DFT results

r²SCAN ΔSCF on HSE06 geometries gives an As atom (bonded to 1 Si at 2.34 Å, 1 Ga at 2.54 Å and 1 In at 2.73 Å; bonded to the added Si; 0.6 Å into the In0.5Ga0.5As from the interface) at a Ga dangling bond (backed by three As) with Si in place of the Ga (charge +2; 1.4 Å into the In0.5Ga0.5As from the interface) in a stack of Al<sub>2</sub>O<sub>3</sub>/In<sub>0.5</sub>Ga<sub>0.5</sub>As(110) interface (remark: atoms' shifts narrowly missed their lab check; one small model of the interface; the alloy is an ordered stand-in) an As 3d XPS chemical shift relative to the average binding energy inside defect-free In<sub>0.5</sub>Ga<sub>0.5</sub>As of 0.73 eV.